DFT results

crystal & case & functional & DOS within ~0.2 eV of E$_{F}$ [states/eV per atom] \\
\hline
CuGaAl & (110) film, about 8 Å thick, with Zn for the outermost Al & DFT (PBEsol) & 0.320 \\